{"formula": "a-InGaZnO4", "case": "Zn atom (bonded to 5 O; 2.76 Å from the defect) at interstitial H (charge -1; as H on metal; nearest metals Zn at 1.7 Å, In at 1.8 Å, Zn at 2.8 Å, In at 2.8 Å and Ga at 2.9 Å)", "xc": "DFT (r2SCAN)", "remark": "not checked against measurements; a learned potential made the glass; usually not the lowest form at this charge; without the cell's charged background, about 0.2 eV higher per unit of positive charge; with the core hole its sign may differ", "Zn 1s binding energy shift in the initial-state approximation, relative to the Zn mean in the pristine film [eV]": -0.24, "change in the atom's initial-state Zn 1s binding energy on introducing the defect [eV]": -0.11}